According to PBEsol on HSE06 geometries, a hafnium–vacancy defect pair (HfLa–VO) in hexagonal lanthanum oxide [P-3m1, trigonal] (charge -3, spin 1, on the O site with 4 La at a mean 2.39 Å, about Cs symmetry, nucleus: La with 6 O at 2.38 to 3.01 Å, with the most spin) (remark: hardly checked against measurements for such a metal; the ground state is unsure; the orbital term is left out, and may be large; the isotropic part lacks core polarization) has an isotropic hyperfine constant a_iso of ¹³⁹La of 38.8 MHz and an anisotropic ¹³⁹La hyperfine coupling constant b (A∥ = a + 2b) of -5.23 MHz.